Simulation summary

r2SCAN predicts that Sc3Hf2N4 [C2/m] has a density of 7.89 g/cm³, an energy above competing phases of 74 meV/atom, a cohesive energy of 6.77 eV/atom and a states at Fermi level of 0.31 per eV per atom.